HSE06 predicts that strontium yttrium gallium sulfide (SrYGaS$_4$) (space group P2$_1$/m, monoclinic) has a calculated least direct gap of 2.79 eV and a calculated band gap with spin-orbit coupling of 2.59 eV. r2SCAN gives lanthanum aluminum germanide (La$_6$AlGe$_2$) (space group Immm, orthorhombic) a magnetisation of 0.023 T and a spin polarisation at Fermi level of 5 %. r2SCAN shifted to the HSE06 gap gives lithium actinium niobium oxide (LiAc$_2$NbO$_6$) (space group P2$_1$/c, monoclinic) an onset of direct absorption at 1 per μm of 5.23 eV, a calculated onset above band gap of 0.17 eV, an onset of direct absorption at 10 per μm of 5.41 eV, a direct absorption at 589 nm of 0.00 per μm and an efficiency of an ideal solar cell 0.5 μm thick by direct absorption of 0.0 %. r2SCAN gives ScPd9Ga2 (space group P4/mmm) a mean Bader charge (Sc) of 1.66 e, a mean Bader charge (Pd) of -0.34 e and a mean Bader charge (Ga) of 0.68 e. r2SCAN+U predicts that magnesium niobium vanadium oxide (MgNb$_4$VO$_{12}$) (space group P1, triclinic) has an elastic constant (C11) of 192 GPa, an elastic constant (C12) of 86.4 GPa, an elastic constant (C13) of 54.1 GPa, an elastic constant (C22) of 221 GPa, an elastic constant (C23) of 64.3 GPa and an elastic constant (C33) of 188 GPa. r2SCAN+U predicts that Fe2MgGdO6 (space group P1) has an electron mass (at 7° from [110]) of 0.61 m_e, an electron mass (at 7° from the normal to the ab plane) of 1.2 m_e and an electron mass (at 4° from [1−10]) of 19 m_e. r2SCAN gives intermetallic Sc$_2$Ru$_3$Ir (space group P6$_3$/mmc, hexagonal) a permittivity at 633 nm (ε1) of -7.8 and a permittivity at 633 nm (ε2) of 39. r2SCAN+rVV10 gives sodium praseodymium terbium telluride (Na$_3$PrTb$_2$Te$_6$) (space group C2/m, monoclinic) a distance to the next valence band of 0.00 eV.